* PdMnTe$_2$Se$_2$ [P2/m]: DFT-LDA calculated band gap 0.00 eV